{"compound": "Ir", "system": "Pd at a substitutional site (Pd_Ir)", "method": "RPBE", "remark": "the same calculation in PBEsol missed its lab check", "defect relaxation volume [Å^3]": 0.7, "slope of the defect formation energy versus biaxial strain in the (111) plane (tensile positive) [meV/%]": -22, "formation energy change per unit tensile strain under [100] uniaxial stress [meV/%]": -7}
{"compound": "InGaZnO4", "space_group": "P2/m", "system": "Mg interstitial (Mg_i), with its cations ordered, in the lowest form on its migration path", "method": "r2SCAN", "remark": "not checked against measurements", "relaxation volume for q = +2, E_F at the VBM [Å^3]": 20.2, "V_rel (q = +2, E_F = CBM) [Å^3]": 26.5}
{"compound": "α-Al2O3", "space_group": "R-3c", "system": "Ru on Al's site, in its lowest form at each charge", "method": "HSE06", "remark": "not checked against measurements", "relaxation volume in charge state 0 [Å^3]": 6.3}
{"compound": "alpha-quartz SiO2", "space_group": "P3_221", "system": "B–As defect pair (B_Si–As_Si), in its lowest form at each charge", "method": "HSEsol", "remark": "not checked against measurements", "relaxation volume for q = +1, E_F at the VBM [Å^3]": -23.3, "V_rel (q = +1, E_F = CBM) [Å^3]": -6.6}
{"compound": "anatase TiO2", "system": "H–Y defect pair (H_i–Y_Ti), in its lowest form at each charge", "method": "DD-r²SCAN", "remark": "not checked against measurements", "relaxation volume in charge state 0 [Å^3]": 16.9, "biaxial strain coefficient of the formation energy, (001) plane, tensile strain positive, charge state q = 0 [meV/%]": -225, "strain derivative of the defect formation energy for uniaxial stress along [100] (tensile strain positive), charge state 0, minimum over defect orientations [meV/%]": -136, "strain derivative of the defect formation energy for uniaxial stress along [100] (tensile strain positive), charge state 0, maximum over defect orientations [meV/%]": -45}
{"compound": "CuAl", "space_group": "C2/m", "system": "W on Al's site, the 2d Al site, cell with β = 125°", "method": "r2SCAN", "relaxation volume V_rel calculated with a supercell of 240 lattice sites [Å^3]": 5.6, "shortest defect–Cu distance [angstrom]": 2.47, "Q_Bader(W), defect atom [e]": -1.11}
{"compound": "zinc-blende Si0.5Ge0.5", "system": "Mn incorporated on the Si sublattice (Mn_Si), an ordered alloy, in its lowest form at each charge", "method": "DD-r²SCAN", "remark": "not checked against measurements", "relaxation volume for q = -2, E_F at the VBM [Å^3]": 7.8, "V_rel (q = -2, E_F = CBM) [Å^3]": 13.1, "linear strain dependence of the formation energy under in-plane biaxial tension on (001), defect charge -2, Fermi level pinned at the valence band edge [meV/%]": -55, "linear coefficient of E_f(ε) for uniaxial stress in the [110] direction, ε > 0 in tension, charge state -2, ε_F at the VBM [meV/%]": -26}
{"compound": "hcp Co", "space_group": "P6_3/mmc", "system": "Zn at a substitutional site (Zn_Co)", "method": "RPBE", "remark": "this method missed its lab check", "defect relaxation volume [Å^3]": 2.3, "slope of the defect formation energy versus biaxial strain in the (001) plane (tensile positive) [meV/%]": -35, "formation energy change per unit tensile strain under [100] uniaxial stress [meV/%]": -10}
{"compound": "SiC", "space_group": "P6_3mc", "system": "one Pb atom replacing one Si atom at the (5,3)-type triple Shockley SF on (0001), 4H polytype, Zhdanov numbers counted towards the Si face, charge 0", "method": "r²SCAN (VASP)", "relaxation volume Ω_rel in the bulk-like region distant from the fault [Å^3]": 12.4}
{"compound": "wurtzite GaN", "space_group": "P63mc", "system": "B on Ga's site next to B on Ga's site, in its lowest form at each charge", "method": "DD-r²SCAN", "remark": "not checked against measurements", "relaxation volume for q = +1, E_F at the VBM [Å^3]": -18.5, "V_rel (q = +1, E_F = CBM) [Å^3]": -12.4, "linear strain dependence of the formation energy under in-plane biaxial tension on (001), defect charge +1, Fermi level pinned at the valence band edge [meV/%]": 280, "dE_f/dε for uniaxial stress ∥ [100] (ε > 0 in tension, q = +1, E_F = E_VBM, min. over orientations) [meV/%]": 29, "max ∂E_form/∂ε for [100] uniaxial stress, tension positive, maximum taken over orientations, charge state q = +1, ε_F = VBM [meV/%]": 167}
{"compound": "wurtzite ZnO", "space_group": "P63mc", "system": "interstitial Mg, in the lowest form on its migration path", "method": "r2SCAN", "remark": "a rival form or path lies close; not checked against measurements", "relaxation volume for q = +2, E_F at the VBM [Å^3]": 12.0, "V_rel (q = +2, E_F = CBM) [Å^3]": 15.3}
{"compound": "Si", "system": "In–Ga defect pair (In_Si–Ga_Si), in its lowest form at each charge", "method": "r2SCAN", "relaxation volume for q = -1, E_F at the VBM [Å^3]": 14.2, "V_rel (q = -1, E_F = CBM) [Å^3]": 17.1, "linear strain dependence of the formation energy under in-plane biaxial tension on (001), defect charge -1, Fermi level pinned at the valence band edge [meV/%]": -109, "dE_f/dε for uniaxial stress ∥ [110] (ε > 0 in tension, q = -1, E_F = E_VBM, min. over orientations) [meV/%]": -79, "max ∂E_form/∂ε for [110] uniaxial stress, tension positive, maximum taken over orientations, charge state q = -1, ε_F = VBM [meV/%]": -23}